First-principles data

When V_O + F near the interface of a-SiO$_2$ on a-InGaZnO$_4$ (2.2 Å into the a-InGaZnO$_4$ from interface 1) is calculated with r2SCAN (remark: one site in one model; shallow levels aren't counted), the stable defect charge from VBM to CBM of amorphous InGaZnO$_4$ is 1 e.

We ran HSE06 on an O vacancy with added H near the interface of amorphous Al2O3 on amorphous InGaZnO4 (2.4 Å into the amorphous InGaZnO4 from interface 1) (remark: one site in one model; shallow levels aren't counted; the passivant doesn't stay bonded at the defect; a nearby site is lower; a lower state of another sort isn't counted; includes a wider rearrangement of the stack) and found that its stable defect charge from VBM to CBM of amorphous InGaZnO$_4$ is 3 e.